Crystal, Symmetry, Functional, Result
Ra2PbTiO6, P4mm, r²SCAN, "density-of-states mass of the electrons 0.44 mₑ; density-of-states mass of the holes 4.48 mₑ; electrons' least distance to the next band, among the states near their edge 2.70 eV; electron mass in the lightest direction 0.38 mₑ; electron mass in the heaviest direction 0.64 mₑ; distance from the electrons' edge to the other spin's 0.00 eV"
Mg3In2B2, R-3m, r²SCAN, density 4.58 g/cm³; energy above competing phases 48 meV/atom; cohesive energy 3.29 eV/atom; states at Fermi level 0.29 per eV per atom